dried non-crystalline SiO2 with strained, surface-exposed Si and free OH at an areal density of 1.4 nm⁻², C atom (bonded to O and Co; one of 2 alike) of intact adsorbed CoCp(CO)2, adsorption density 0.69 nm⁻² / r²SCAN ΔSCF on r²SCAN+rVV10 geometries (remark: its lab check passed, but had no case like this; one small patch, and a learned potential made the glass; the surface is metastable, as it has a lower form; at best metastable, as a reacted form is lower; less sure, as electrons probably drifted into a level that the hole pulls down) / core-level C 1s binding energy (from the vacuum level of the adsorbate-free surface, calibrated to one measured line): 293.99 eV
(0001)-oriented β-Si3N4 with surface concentrations of 6.0 × 10¹⁴ OH/cm² and 6.0 × 10¹⁴ NH/cm², C atom (bonded to H, 2 C and Mg; one of 10 alike) of intact adsorbed MgCp2, adsorption density 0.67 nm⁻² / PBEsol ΔSCF on r²SCAN+rVV10 geometries (remark: its lab check passed, but had no case like this; the surface is metastable, as it has a lower form) / core-level C 1s binding energy (from the vacuum level of the adsorbate-free surface, calibrated to one measured line): 288.96 eV
hydroxylated monoclinic HfO2(-111), with 2.3 terminal OH and 2.3 bridging OH per nm², C atom (bonded to 3 H and N; one of 4 alike) of intact adsorbed Mo(NtBu)2(NMe2)2, coverage 0.57 per nm² / HSE06 ΔSCF on r²SCAN+rVV10 geometries (remark: its lab check passed, but had no case like this) / core-level C 1s binding energy (from the vacuum level of the adsorbate-free surface, calibrated to one measured line): 289.90 eV
hydroxyl-terminated α-Al2O3(0001) at a bridging OH coverage of 15.3 nm⁻², C atom (in C6H14O3V; bonded to 3 H and C; one of 4 alike) of the adsorbed product of the step O-H* + VO(OiPr)3 → O-VO(OiPr)2* + iPrOH, adsorption density 0.73 nm⁻² / PBEsol ΔSCF on r²SCAN+rVV10 geometries (remark: its lab check passed, but had no case like this; the product may have lower forms) / core-level C 1s binding energy (from the vacuum level of the adsorbate-free surface, calibrated to one measured line): 289.70 eV
hydroxylated monoclinic ZrO2(-111), with 4.5 bridging OH per nm², C atom (in C11H19O2; bonded to H and 2 C) of reacted 2,2,6,6-tetramethyl-3,5-heptanedione (enol) (split into C11H19O2 (on Zr) and H (on O)), coverage 0.56 per nm² / PBEsol ΔSCF on r²SCAN+rVV10 geometries (remark: its lab check passed, but had no case like this; other products may be lower) / core-level C 1s binding energy (from the vacuum level of the adsorbate-free surface, calibrated to one measured line): 289.00 eV
Cl–Si(100)(2×1) with one Si–Cl bond per dimer atom, C atom (in C4H11O3P; bonded to 2 H and 2 C; C-C 1.52 to 1.53 Å) of reacted BuPO3H2 (bonded to the surface, from which Cl came loose), adsorption density 0.42 nm⁻² / r²SCAN ΔSCF on r²SCAN+rVV10 geometries (remark: its lab check passed, but had no case like this; other products may be lower) / core-level C 1s binding energy (from the vacuum level of the adsorbate-free surface, calibrated to one measured line): 290.35 eV
bare, unpassivated (101) surface of the anatase polymorph of TiO2, C atom (bonded to 2 F and 2 C; one of 4 alike) of intact adsorbed octafluorocyclobutane, adsorption density 0.86 nm⁻² / HSE06 ΔSCF on r²SCAN+rVV10 geometries (remark: its lab check passed, but had no case like this) / core-level C 1s binding energy (from the vacuum level of the adsorbate-free surface, calibrated to one measured line): 296.67 eV
Ru(0001), with a quarter layer of O in hcp hollows (2×2), C atom (in a molecule with no bond to the surface; bonded to 3 H and Si; 3.2 Å above the adsorbate-free surface's top heavy atom; one of 2 alike) of intact adsorbed SiMe3(OMe), coverage 0.99 per nm² / RPBE ΔSCF on r²SCAN+rVV10 geometries (remark: its lab check passed, but had no case like this; the hole is probably overscreened in this small cell) / core-level C 1s binding energy (from the Fermi level, calibrated to one measured line): 284.62 eV